Simulation summary

1. Ru$_2$MgSc$_3$ (P4/mmm), after r2SCAN structural relaxation: r²SCAN + spin-orbit coupling product ρλ of resistivity and mean free path (constant mean free path, along a) 12.9 ×10⁻¹⁶ Ω m², product ρλ of resistivity and mean free path (constant mean free path, along c) 11.5 ×10⁻¹⁶ Ω m², product ρλ of resistivity and mean free path (constant mean free path, from the conductivity's mean over directions) 12.4 ×10⁻¹⁶ Ω m²